formula	space group	case	functional	remark	heat of formation [eV/atom]
SnZnNiCo	No. 99	-	PBE	-	0.0
Li2SbVO6	No. 148	-	PBEsol	-	-2.0
Al6Co2Pt	No. 71	-	PBE	-	-0.5
Ta2Be	I4/mcm	-	PBEsol	-	-0.1
Sn2LaKO6	No. 123	starting from the monoclinic Cm structure	r²SCAN+rVV10	doubtful: it includes the strain energy of another functional's geometry	-2.5
NiCoFe	No. 44	-	BLYP	-	0.0
Mn2Rb2O3	No. 199	-	PBE+U	-	-1.6
Al2TeSe	No. 160	-	LDA	doubtful: it includes the strain energy of another functional's geometry	-0.5
Y4GaN5	No. 160	-	PET-OMat-S (machine-learned potential)	-	-1.2
Al3SbPAs	No. 156	-	PBE	-	-0.4
Zn2Cd2S3Se	No. 160	-	r2SCAN	-	-0.8
AuInSn	Cm	-	LDA	-	-0.1
CuPt-ordered Ga2PAs	-	-	SCAN	doubtful: it includes the strain energy of another functional's geometry	-0.4
LiNaTe	No. 62	-	LDA	doubtful: it includes the strain energy of another functional's geometry	-1.0
Hf2SnBaO6	No. 123	-	LDA	doubtful: it includes the strain energy of another functional's geometry	-3.2
ScInYN3	P-3m1	-	rev-vdW-DF2	doubtful: it includes the strain energy of another functional's geometry	-1.3